Computed values

rhombohedral GaP (gallium monophosphide) (No. 166), (0001) facet, 19.3 Å thick film
functional: PBE+D3
specific surface energy: 1.63 J m-2
experiment: GaP (F-43m): surface energy = 0.94 J/m² ((110) face, fracture energy, fracture experiments)